When Fe6PtRh (No. 123) is calculated with DFT (r2SCAN), the L* is 80, the a* coordinate in CIELAB color space is 0.00, the colour coordinate b* is 4 and the C* is 4.